{"compound": "Al2 Ir1 Pd2", "space_group": "#65", "method": "DFT (r2SCAN)", "ε″ (interband, 0.5 eV)": 16, "ε″ (interband, 0.75 eV)": 7.8, "ε″ (interband, 1 eV)": 16, "ε″ (interband, 1.25 eV)": 24, "ε″ (interband, 1.5 eV)": 23, "ε″ (interband, 2 eV)": 16}
{"compound": "La1 Pd4 Y1", "space_group": "#216", "method": "DFT (r2SCAN)", "ε″ (interband, 3 eV)": 16, "ε″ (interband, 5 eV)": 9.1}
{"compound": "HfTe", "space_group": "P-6m2", "method": "DFT (r2SCAN)", "ε″ (interband, 3 eV)": 14, "ε″ (interband, 5 eV)": 14}
{"compound": "B2 C1 Pt2 Th1", "space_group": "#139", "method": "DFT (r2SCAN)", "ε″ (interband, 0.5 eV)": 45, "ε″ (interband, 0.75 eV)": 26, "ε″ (interband, 1 eV)": 15, "ε″ (interband, 1.25 eV)": 9.8, "ε″ (interband, 1.5 eV)": 12, "ε″ (interband, 2 eV)": 12}
{"compound": "Sn3 Y2", "space_group": "#83", "method": "DFT (r2SCAN)", "ε″ (interband, 3 eV)": 13, "ε″ (interband, 5 eV)": 7.4}
{"compound": "Pt3 Zn2 Zr1", "space_group": "#164", "method": "DFT (r2SCAN)", "ε″ (interband, 0.5 eV)": 126, "ε″ (interband, 0.75 eV)": 51, "ε″ (interband, 1 eV)": 32, "ε″ (interband, 1.25 eV)": 23, "ε″ (interband, 1.5 eV)": 22, "ε″ (interband, 2 eV)": 16}
{"compound": "Ga2 Rh4 Sc1 Zn1", "space_group": "#123", "method": "DFT (r2SCAN)", "ε″ (interband, 0.5 eV)": 26, "ε″ (interband, 0.75 eV)": 23, "ε″ (interband, 1 eV)": 25, "ε″ (interband, 1.25 eV)": 24, "ε″ (interband, 1.5 eV)": 22, "ε″ (interband, 2 eV)": 18}
{"compound": "Cu1 P1 Ti1", "space_group": "#62", "method": "DFT (r2SCAN)", "ε″ (interband, 3 eV)": 14, "ε″ (interband, 5 eV)": 8.5}
{"compound": "Ga1 N2 Ti4", "space_group": "#63", "method": "DFT (r2SCAN)", "ε″ (interband, 0.5 eV)": 54, "ε″ (interband, 0.75 eV)": 42, "ε″ (interband, 1 eV)": 35, "ε″ (interband, 1.25 eV)": 30, "ε″ (interband, 1.5 eV)": 23, "ε″ (interband, 2 eV)": 17}
{"compound": "Cu1 Rh9 V2", "space_group": "#123", "method": "DFT (r2SCAN)", "ε″ (interband, 3 eV)": 20, "ε″ (interband, 5 eV)": 5.3}
{"compound": "C2 Hf1 Sc3 Se2", "space_group": "#156", "method": "DFT (r2SCAN)", "ε″ (interband, 3 eV)": 9.6, "ε″ (interband, 5 eV)": 9.9}
{"compound": "Co1 Er1 Ge2", "space_group": "#63", "method": "DFT (r2SCAN)", "ε″ (interband, 3 eV)": 13, "ε″ (interband, 5 eV)": 11}
{"compound": "Ge1 Ir1 Pt1", "space_group": "#216", "method": "DFT (r2SCAN)", "ε″ (interband, 3 eV)": 7.7, "ε″ (interband, 5 eV)": 8.9}
{"compound": "Ba1 Ge2 Pd9", "space_group": "#141", "method": "DFT (r2SCAN)", "ε″ (interband, 0.5 eV)": 79, "ε″ (interband, 0.75 eV)": 53, "ε″ (interband, 1 eV)": 36, "ε″ (interband, 1.25 eV)": 27, "ε″ (interband, 1.5 eV)": 31, "ε″ (interband, 2 eV)": 22}
{"compound": "Ba1 Bi1 Cu2 Sb1", "space_group": "#129", "method": "r2SCAN+rVV10", "ε″ (interband, 0.5 eV)": 40, "ε″ (interband, 0.75 eV)": 22, "ε″ (interband, 1 eV)": 12, "ε″ (interband, 1.25 eV)": 6.8, "ε″ (interband, 1.5 eV)": 5.0, "ε″ (interband, 2 eV)": 10}
{"compound": "Au1 Rh1 Te4", "space_group": "#12", "method": "r2SCAN+rVV10", "ε″ (interband, 3 eV)": 12, "ε″ (interband, 5 eV)": 5.3}
{"compound": "As1 Au1 Hg1 Pd4", "space_group": "#123", "method": "DFT (r2SCAN)", "ε″ (interband, 0.5 eV)": 65, "ε″ (interband, 0.75 eV)": 41, "ε″ (interband, 1 eV)": 24, "ε″ (interband, 1.25 eV)": 30, "ε″ (interband, 1.5 eV)": 33, "ε″ (interband, 2 eV)": 20}
{"compound": "Ge3 Nd1 Ni1", "space_group": "#65", "method": "DFT (r2SCAN)", "ε″ (interband, 3 eV)": 15, "ε″ (interband, 5 eV)": 11}
{"compound": "Ba1 La1 Pt2 Sb2", "space_group": "#164", "method": "r2SCAN+rVV10", "ε″ (interband, 3 eV)": 8.4, "ε″ (interband, 5 eV)": 7.8}
{"compound": "La8As4P3S", "space_group": "R-3m", "method": "r2SCAN+rVV10", "ε″ (interband, 3 eV)": 7.6, "ε″ (interband, 5 eV)": 7.4}
{"compound": "Ce3CBi", "space_group": "Pm-3m", "method": "DFT (r2SCAN)", "ε″ (interband, 3 eV)": 12, "ε″ (interband, 5 eV)": 9.7}
{"compound": "ordered Hf0.75Zr0.125Ti0.125", "space_group": "#38", "method": "DFT (r2SCAN)", "ε″ (interband, 0.5 eV)": 18, "ε″ (interband, 0.75 eV)": 37, "ε″ (interband, 1 eV)": 43, "ε″ (interband, 1.25 eV)": 32, "ε″ (interband, 1.5 eV)": 29, "ε″ (interband, 2 eV)": 28}
{"compound": "Au1 Ca1 Ga1 Mg1", "space_group": "#36", "method": "DFT (r2SCAN)", "ε″ (interband, 3 eV)": 12, "ε″ (interband, 5 eV)": 3.3}
{"compound": "La1 Te4 Y2", "space_group": "#63", "method": "r2SCAN+rVV10", "ε″ (interband, 0.5 eV)": 16, "ε″ (interband, 0.75 eV)": 9.1, "ε″ (interband, 1 eV)": 5.4, "ε″ (interband, 1.25 eV)": 2.9, "ε″ (interband, 1.5 eV)": 1.9, "ε″ (interband, 2 eV)": 0.95}
{"compound": "Au5 Cu2 Pt1", "space_group": "#55", "method": "DFT (r2SCAN)", "ε″ (interband, 3 eV)": 9.4, "ε″ (interband, 5 eV)": 5.0}
{"compound": "Sr2CuAu6Si", "space_group": "R-3m", "method": "DFT (r2SCAN)", "ε″ (interband, 0.5 eV)": 46, "ε″ (interband, 0.75 eV)": 27, "ε″ (interband, 1 eV)": 23, "ε″ (interband, 1.25 eV)": 19, "ε″ (interband, 1.5 eV)": 19, "ε″ (interband, 2 eV)": 11}
{"compound": "C2 Ge1 S1 Sc4", "space_group": "#187", "method": "DFT (r2SCAN)", "ε″ (interband, 0.5 eV)": 0.00, "ε″ (interband, 0.75 eV)": 0.03, "ε″ (interband, 1 eV)": 1.1, "ε″ (interband, 1.25 eV)": 8.7, "ε″ (interband, 1.5 eV)": 16, "ε″ (interband, 2 eV)": 14}
{"compound": "Ge2 Ir2 La1 Mg1", "space_group": "#164", "method": "DFT (r2SCAN)", "ε″ (interband, 0.5 eV)": 46, "ε″ (interband, 0.75 eV)": 25, "ε″ (interband, 1 eV)": 13, "ε″ (interband, 1.25 eV)": 11, "ε″ (interband, 1.5 eV)": 15, "ε″ (interband, 2 eV)": 17}
{"compound": "Pt4B", "space_group": "Ccce", "method": "DFT (r2SCAN)", "ε″ (interband, 0.5 eV)": 73, "ε″ (interband, 0.75 eV)": 44, "ε″ (interband, 1 eV)": 31, "ε″ (interband, 1.25 eV)": 24, "ε″ (interband, 1.5 eV)": 19, "ε″ (interband, 2 eV)": 16}
{"compound": "Rh2 Si1 Y1", "space_group": "#194", "method": "DFT (r2SCAN)", "ε″ (interband, 3 eV)": 11, "ε″ (interband, 5 eV)": 7.4}
{"compound": "As1 Se4 Ti1", "space_group": "#12", "method": "r2SCAN+rVV10", "ε″ (interband, 0.5 eV)": 8.8, "ε″ (interband, 0.75 eV)": 9.9, "ε″ (interband, 1 eV)": 9.5, "ε″ (interband, 1.25 eV)": 13, "ε″ (interband, 1.5 eV)": 15, "ε″ (interband, 2 eV)": 9.8}
{"compound": "Mn1 Pt3", "space_group": "#194", "method": "DFT (r2SCAN)", "ε″ (interband, 3 eV)": 18, "ε″ (interband, 5 eV)": 6.3}